{"formula": "symmetric Σ9 (221)[11̄0] tilt boundary with Mn-for-Al substitution in RuAl (CsCl prototype)", "case": "1.25 solute atoms per nm²", "xc": "r2SCAN", "remark": "not checked against measurements; the solute's site lies off the boundary plane", "segregation energy at the most favorable site relative to the corresponding bulk RuAl site, negative if segregating [eV]": -0.03}